Calculated properties

compound	space group	functional	density of states within about 0.2 eV of the Fermi level [states/eV per atom]
SnSi₃C₂Ge₂	P3m1, No. 156	PBE	0.218